DFT results

Crystal & Space group & Case & Theory & Remark & Result \\
\hline
Pd$_9$Mn$_7$ & I4/mmm & pressure: 3 GPa & DFT (r2SCAN) & not the ground state & DOS near E$_F$ (about ±0.4 eV) 0.314 states/eV per atom; spin polarisation in the vicinity of the Fermi level -20.14 %; largest local magnetic moment (spin contribution) 4.168 μB \\
MnCoY$_2$CSi$_2$ & Cm & -3% uniaxial strain parallel to [001] & DFT-PBEsol & - & DOS near E$_F$ (about ±0.2 eV) 0.415 states/eV per atom; ΔE vs. the undeformed cell 7.895 meV per atom; stress along the uniaxial loading direction (positive for tension) -5.789 GPa \\
BiInSr$_2$O$_2$Te$_3$ & Cm & - & DFT-PBEsol & doubtful: the gap is so narrow that the bands may be inverted & harmonic mean of the directional hole effective masses 0.409 m_e \\
C$_7$H$_8$S & P2$_1$ & pressure: 6 GPa & SCC-DFTB+LJ (tight binding) & doubtful & CBM effective mass 3.87 m_e \\
Y$_2$BaSe$_3$ & P$\bar{3}$m1 & P$\bar{3}$m1-ordered & TM & - & DOS near E$_F$ (about ±0.4 eV) 0.407 states/eV per atom \\
InScSe$_3$ & P2/m & - & mTASK & - & calculated minimum vertical band gap 1.072 eV \\
Al$_5$PtTi$_4$ & P4/mmm & - & PET-OMat-S (machine-learned potential) & - & Hill shear modulus 63.99 GPa; Hill Young's modulus E$_H$ 162.7 GPa; c$_{11}$ 191.2 GPa; c$_{12}$ 69.08 GPa; c$_{13}$ 98.12 GPa; c$_{33}$ 153.1 GPa \\
RbK2Cu3P2 & R-3m & - & PET-MAD-S 1.6 (machine-learned potential) & - & average volume per atom 23.9 Å³ per atom \\
MnPt5Zn4 & P4/mmm & - & rVV10 & - & heat of formation -0.48 eV/atom \\
ZnSr$_2$O$_3$ & P$\bar{3}$m1 & - & DFT-PBEsol & - & average volume per atom 14.2 Å³ per atom \\
HfTaNb2Ni4Si8 & I4mm & spins alternating (110) planes & HSEsol & doubtful: it includes the strain energy of another functional's geometry & relative energy E$_{rel}$ (FM-initialized state taken as zero) 101.9 meV per Ni atom \\
ordered HgBe$_2$Se$_{1.5}$Te$_{1.5}$ & P3m1 & - & DFT-PBEsol & - & c$_{44}$ 23.82 GPa; Poisson's ratio (Hill) 0.301; aggregate compressional wave velocity V$_P$ 3.809 km/s; transverse sound velocity v$_t$ of the polycrystalline aggregate 2.030 km/s; Debye temperature from elastic constants 236.7 K \\